Calculated properties

r2SCAN on HSE06 geometries predicts that Si on Zr's site next to Sr on Zr's site in monoclinic ZrO2 (P21/c) (charge -1, spin 1/2, about C1 symmetry, nucleus: Zr with 7 O at 2.07 to 2.28 Å, 2.17 Å from the atom with the most spin) (remark: this charge is never the stable one; the sign means little, as η is near 1) has a ⁹¹Zr nuclear quadrupole coupling constant (NQCC) of 11.4 MHz.